Simulation summary

| Formula | Space group | Case | Theory | Remark | Result |
|---|---|---|---|---|---|
| niobium trisulfide-I | - | Si_{S} (site 4 of 6), site fraction 1/24 | rVV10 | - | density of states within about 0.4 eV of the Fermi level 0.200 states/eV per atom |
| CaNbB4 | P6/mmm, No. 191 | - | SevenNet-l3i5 (machine-learned potential) | - | energy of formation -0.55 eV per atom |
| BWO (Bi2WO6) | Aea2, No. 41 | Ti_{W}, site fraction 1/4 | DFT-PBEsol | - | theoretical gap between filled and empty levels 0.937 eV |
| LaPrAg2O5 | Cm | - | DFT-HSE06 | - | net moment 0.17 μB per atom |
| ScFeGa3 | Pm-3m, No. 221 | - | r2SCAN+rVV10 | - | density of states within about 0.4 eV of the Fermi level 0.457 states/eV per atom; spin polarisation near the Fermi level -21.09 %; largest spin moment on one atom 1.201 μB |
| Mo3Zn | Pm-3n | Cd substituting for Zn, 1 in 8 | optB88-vdW | - | density of states within about 0.4 eV of the Fermi level 0.733 states/eV per atom |
| Ge5Si7C4 | P1, No. 1 | V_{Ge}^{×} (site 1 of 5), 32-atom supercell, elemental reference states | DFT (LDA) | doubtful: it includes the strain energy of another functional's geometry | defect formation energy 0.93 eV |
| (11-20) CaCoNi2Ga4 surface | R-3m, No. 166 | film 8.0 angstroms in thickness | DFT-HSE06 | - | theoretical band gap 0.00 eV |
| TaMn2Ge | Fm-3m | (110) surface, 6.2 Å film | DFT-PBEsol | - | surface energy 2.37 J/m² |
| Ta3Nb3Pt2 | R32, No. 155 | - | MS2 | - | energy of formation -0.42 eV per atom |
| HfTiSnS6 | - | two-dimensional crystal | DFT-HSE06 | doubtful | ionization potential 7.00 eV |
| Cs2PoCl2Br4 | I4/mmm, No. 139 | I_{Br}, site fraction 1/16 | DFT-HSE06 | - | theoretical widest gap near the Fermi level 3.388 eV; theoretical gap between filled and empty levels 3.388 eV |
| (1 1 0) RbKAuAs surface | Ama2, No. 40 | film 4.9 angstroms in thickness | DFT-HSE06 | - | electron affinity 1.88 eV |
| Pt6Ga8Si | R-3 | neutral Pt vacancy, 30-atom cell, from the pure elements | DFT-PBEsol | - | defect formation energy 1.94 eV |
| Sr2AgCu3Sb4 | P-4m2 | neutral Cu vacancy (5-fold site), 30-atom cell | DFT-PBEsol | - | density of states within about 0.4 eV of the Fermi level 0.348 states/eV per atom |
| PtS4F | P-1, No. 2 | - | rVV10 | - | lattice constant a 5.504 Å; lattice constant b 5.634 Å; lattice constant c 9.214 Å |